Formula & Space group & Method & Calculated maximum bandgap in the neighbourhood of the Fermi energy [eV] & Calculated energy gap between occupied and unoccupied states [eV] \\
\hline
K2Li2SSe & P4mm & HSE & 3.802 & 3.802 \\